{"compound": "Ag2Li", "space_group": "P-3m1, no. 164", "system": "Cd incorporated on the Li sublattice (Cd_Li), 1 in 9", "method": "PBE+D4", "density of states within about 0.4 eV of the Fermi level [states/eV per atom]": 0.267}
{"compound": "Al2Co3GeO8", "space_group": "Imm2, no. 44", "method": "r²SCAN", "remark": "doubtful", "density of states within about 0.4 eV of the Fermi level [states/eV per atom]": 0.292, "spin polarisation near the Fermi level [%]": -39.31}